Q: What does HSE06-D3(BJ)//r²SCAN+rVV10 with a ωB97M-V cluster correction give for the etch step (*O)2SiF2 + H2O(g) → (*O)SiF2(OH) + *OH (H2O breaking the Si-O back bond) on amorphous SiO₂ with an areal fluorine density of 4.1 atoms/nm² (at the Si that starts bonded to F at 1.56, F at 1.58, O at 1.60 and O at 1.61 Å, whose 1.61 Å bond breaks, 1.45 nm² cell) (remark: not checked against measurements; one patch of a glass that a learned potential made; one site of one small amorphous model; the surface is metastable, as it has a lower form)?
A: The adsorption energy before reaction (negative if bound) is -0.30 eV and the reaction energy (from the separated reactants to the product) is -0.05 eV.

Task: estimate the r²SCAN on r²SCAN+rVV10 geometries result for a C atom (in C5H7O2; bonded to O and 2 C; one of 2 alike) of reacted acetylacetone (enol) (split into C5H7O2 (on In) and H (on O)) on In₂O₃(111) (bixbyite, clean surface) (coverage 0.56 per nm²) (remark: other products may be lower).
Answer: Bader charge of C (ground state) 0.78 e and range of the initial-state C 1s shifts over the like atoms (highest less lowest) 0.10 eV